Computed values

According to r2SCAN, ReCaSrBaS6 (I-4) (remark: doubtful: the average over energy may be far from the value at the Fermi level itself, and can even change the other way) has a D(E) averaged from about 0.4 eV below to about 0.4 eV above E_F of 0.434 states/eV per atom.
At the PBEsol level, MoNb2TiN4 (P2/m) shows a D(E) averaged from about 0.4 eV below to about 0.4 eV above E_F of 0.332 states/eV per atom.
At the PBE level, Ti4C3N (Pm-3m) shows a D(E) averaged from about 0.4 eV below to about 0.4 eV above E_F of 0.242 states/eV per atom.
According to PBE, Al2NiLi (Fm-3m) has a D(E) averaged from about 0.4 eV below to about 0.4 eV above E_F of 0.247 states/eV per atom.
According to GFN1-xTB (tight binding), a neutral S-on-Se antisite in ZrWS3Se (P3m1) (24-atom cell) (remark: doubtful: it relaxed to a cell whose proportions differ from the given one's by over 8%) has a D(E) averaged from about 0.4 eV below to about 0.4 eV above E_F of 0.265 states/eV per atom.
At the PBEsol level, magnesium on a lattice site in hcp Cd (P63/mmc) (+2% (0001) epitaxial strain, dopant fraction 1/36) (remark: doubtful) shows a D(E) averaged from about 0.4 eV below to about 0.4 eV above E_F of 0.330 states/eV per atom.
At the r2SCAN+rVV10 level, B2 AlIr (remark: doubtful) shows a D(E) averaged from about 0.4 eV below to about 0.4 eV above E_F of 0.231 states/eV per atom.
According to rSCAN, NiPt3Si4 (Pm) has a D(E) averaged from about 0.4 eV below to about 0.4 eV above E_F of 0.255 states/eV per atom.
According to r2SCAN, a neutral titanium-site vacancy in TiP (Fm-3m) (32-atom simulation cell) has a D(E) averaged from about 0.4 eV below to about 0.4 eV above E_F of 0.573 states/eV per atom.
According to MS2, MnS2 (Fd-3m) has a D(E) averaged from about 0.4 eV below to about 0.4 eV above E_F of 0.180 states/eV per atom and a highest spin magnetic moment among all atomic sites of 2.840 Bohr magnetons. As measured, MnS2 (Pa-3) has an ordered moment of 5 μB (for Mn, 4.2 K).
According to r2SCAN, a neutral oxygen-site vacancy (site 3 of 4) in WGe2SiO8 (Cmm2) (24-atom simulation cell) has a D(E) averaged from about 0.4 eV below to about 0.4 eV above E_F of 0.207 states/eV per atom.
At the PBEsol level, a neutral Nb vacancy in TiTaNbC3 (P3m1) (24-atom cell) shows a D(E) averaged from about 0.4 eV below to about 0.4 eV above E_F of 0.270 states/eV per atom.
At the PBEsol level, IrMo2RuSi8 (Cmmm) shows a D(E) averaged from about 0.4 eV below to about 0.4 eV above E_F of 0.410 states/eV per atom.
At the LDA level, a neutral Mg vacancy in MgGa3 (P63/mmc) (24-atom cell) (remark: doubtful) shows a D(E) averaged from about 0.4 eV below to about 0.4 eV above E_F of 0.409 states/eV per atom.
At the r2SCAN level, a tin-for-aluminum substitution (next to 2 Co and 6 Ru) in Al2CoRu (R-3m) (doped with 25% tin) shows a D(E) averaged from about 0.4 eV below to about 0.4 eV above E_F of 0.237 states/eV per atom.
According to PBEsol, SnInSc6C2 (Fm-3m) (remark: doubtful) has a D(E) averaged from about 0.4 eV below to about 0.4 eV above E_F of 0.332 states/eV per atom.
At the MS2 level, rock-salt SnP (Fm-3m) shows a D(E) averaged from about 0.4 eV below to about 0.4 eV above E_F of 0.310 states/eV per atom.
According to PBE, VNbC2 (R-3m) has a D(E) averaged from about 0.4 eV below to about 0.4 eV above E_F of 0.453 states/eV per atom.
According to PBEsol, a 2D slab of Sn2HfTe5Se has a D(E) averaged from about 0.4 eV below to about 0.4 eV above E_F of 0.326 states/eV per atom.
According to r2SCAN+rVV10, a chlorine-for-selenium substitution in Pt2S2SeTe (P3m1) (1 of 4 replaced) has a D(E) averaged from about 0.4 eV below to about 0.4 eV above E_F of 0.291 states/eV per atom.
At the r2SCAN level, NiIn2 (Fm-3m) shows a D(E) averaged from about 0.4 eV below to about 0.4 eV above E_F of 0.450 states/eV per atom.
According to PBE+D3(BJ), ReMoS4 (Pmmn) has a D(E) averaged from about 0.4 eV below to about 0.4 eV above E_F of 0.409 states/eV per atom, a polycrystalline shear modulus in the Voigt-Reuss-Hill approximation of 41.68 GPa and a Young's modulus (Voigt–Reuss–Hill average) of 100.1 GPa.
According to PBE, a platinum-for-nickel substitution in C16 NiZr2 (doped with 25% platinum) has a D(E) averaged from about 0.4 eV below to about 0.4 eV above E_F of 1.195 states/eV per atom.
According to PW91, a neutral hydrogen interstitial in CuTa (R-3m) (32-atom simulation cell) has a D(E) averaged from about 0.4 eV below to about 0.4 eV above E_F of 0.716 states/eV per atom.
According to PW91, LaFe4Sb12 (Im-3) (remark: doubtful) has a D(E) averaged from about 0.4 eV below to about 0.4 eV above E_F of 0.353 states/eV per atom and an electron spin polarization in an energy window around E_F of -33.07 %.
At the r2SCAN+rVV10 level, PdCo3Si4 (R3) shows a D(E) averaged from about 0.4 eV below to about 0.4 eV above E_F of 0.338 states/eV per atom.
At the PBEsol level, NbYBe2Si2 (P-3m1) ((0001) biaxial strain ε_∥ = +2%, ordered-cell indexing) shows a D(E) averaged from about 0.4 eV below to about 0.4 eV above E_F of 0.271 states/eV per atom.
According to PBE, a neutral germanium-site vacancy in Pb3C2Ge (P3m1) (24-atom simulation cell) has a D(E) averaged from about 0.4 eV below to about 0.4 eV above E_F of 0.273 states/eV per atom.
At the PBE level, Pt8Si3Ge (I4/mmm) shows a D(E) averaged from about 0.4 eV below to about 0.4 eV above E_F of 0.269 states/eV per atom.
According to PBE, MoTaS3Se (P3m1) has a D(E) averaged from about 0.4 eV below to about 0.4 eV above E_F of 0.352 states/eV per atom.
At the GFN1-xTB (tight binding) level, NbMo2TiS8 (P3m1) shows a D(E) averaged from about 0.4 eV below to about 0.4 eV above E_F of 0.440 states/eV per atom.
According to PBEsol, ThB2C (R-3m) has a D(E) averaged from about 0.4 eV below to about 0.4 eV above E_F of 0.235 states/eV per atom.